Computed values

Calculations on Al3Ga32CdN36 (P3, trigonal) with DFT (r2SCAN) (remark: the magnetic order is undecided) yield a magnetic moment of 0.01 μB/atom.